Calculations on a Ga atom (bonded to 5 O; to 4 O without the defect; 2.54 Å from the defect) at interstitial H (charge -1; as a hydroxyl; nearest metals Ga at 2.3 Å, Ga at 2.5 Å, Ga at 2.6 Å, Ga at 2.7 Å and Ga at 2.9 Å) in a-In-Ga-O (cation ratio In:Ga = 1:5) with HSE06 on r2SCAN geometries (remark: such values missed their lab check; a learned potential made the glass; metals trap two of the electrons, and in HSE06 such forms are almost never as stable as charge +1; includes a lasting rearrangement of the glass) yield a quadrupole coupling C_Q of ⁷¹Ga of 16.3 MHz.
Calculations on a Ga atom (bonded to 5 O; 3.83 Å from the defect) at an O vacancy holding two H (charge 0; as two H on metals; the missing O was bonded to 3 Ga; nearest metals Ga at 1.8 Å, Ga at 2.1 Å, Ga at 2.2 Å, Ga at 3.1 Å and Zn at 3.4 Å) in a-Ga-Zn-O (cation ratio Ga:Zn = 5:1) with r²SCAN (remark: such values missed their lab check; a learned potential made the glass; the sign means little, as η is near 1) yield a quadrupole coupling C_Q of ⁷¹Ga of 9.0 MHz and a field-gradient asymmetry η of 0.98.
Calculations on a Ga atom (bonded to 5 O at 1.84 to 2.10 Å) in non-crystalline Ga2O3 (non-defective cell, melt-quench realization 6) with r2SCAN with semicore states (remark: such values missed their lab check; a learned potential made the glass; the sign means little, as η is near 1) yield a quadrupole coupling C_Q of ⁷¹Ga of -17.2 MHz.
Calculations on a Ga atom (bonded to 4 O; 3.73 Å from the defect) (the lower in coupling of 2 such) at an O vacancy holding one H (charge -1; as H on metal; the missing O was bonded to 3 Ga; nearest metals Ga at 1.6 Å, Ga at 1.7 Å, Ga at 2.2 Å, Zn at 3.3 Å and Ga at 3.5 Å) in amorphous Ga-Zn oxide (Ga:Zn = 2:1) with LAK on r2SCAN geometries (remark: such values missed their lab check; a learned potential made the glass; metals trap two of the electrons) yield a quadrupole coupling C_Q of ⁷¹Ga of -12.7 MHz.
With r2SCAN with semicore states, we obtain for a Ga atom (bonded to 5 O at 1.84 to 2.02 Å) in a-In-Ga-O (cation ratio In:Ga = 1:1) (non-defective cell, melt-quench realization 5) (remark: such values missed their lab check; a learned potential made the glass; the sign means little, as η is near 1) a quadrupole coupling C_Q of ⁷¹Ga of -9.4 MHz.
With r²SCAN, we obtain for a Ga atom (bonded to 5 O; 3.30 Å from the defect) at interstitial H (charge -1; as a hydroxyl; nearest metals Ga at 2.4 Å, In at 2.7 Å, Ga at 3.0 Å, Ga at 3.3 Å and Ga at 3.4 Å) in amorphous oxide with a metal composition of In:Ga:Zn = 1:4:1 (remark: such values missed their lab check; a learned potential made the glass; metals trap two of the electrons, and in HSE06 such forms are almost never as stable as charge +1; includes a lasting rearrangement of the glass) a quadrupole coupling C_Q of ⁷¹Ga of -14.7 MHz and a field-gradient asymmetry η of 0.49.
Calculations on a Ga atom (bonded to 4 O; 3.46 Å from the defect) at an O vacancy holding two H (charge +2; as one H on metal and a hydroxyl; the missing O was bonded to 1 In and 2 Ga; nearest metals Ga at 2.0 Å, Ga at 2.1 Å, In at 2.4 Å, In at 3.0 Å and Ga at 3.7 Å) in a-In-Ga-O (cation ratio In:Ga = 2:1) with r²SCAN (remark: such values missed their lab check; a learned potential made the glass) yield a quadrupole coupling C_Q of ⁷¹Ga of -17.6 MHz and a field-gradient asymmetry η of 0.86.
Calculations on a Ga atom (bonded to 4 O; to 5 O without the defect; 2.29 Å from the defect) at an O vacancy holding one H (charge -1; as H on metal; the missing O was bonded to 1 In and 3 Ga; nearest metals Ga at 1.4 Å, Ga at 2.0 Å, Ga at 2.3 Å, In at 3.1 Å and Ga at 3.3 Å) in a-In-Ga-O (cation ratio In:Ga = 1:2) with HSE06 on r2SCAN geometries (remark: such values missed their lab check; a learned potential made the glass; metals trap two of the electrons, and in HSE06 such forms are almost never as stable as charge +1) yield a quadrupole coupling C_Q of ⁷¹Ga of 27.9 MHz.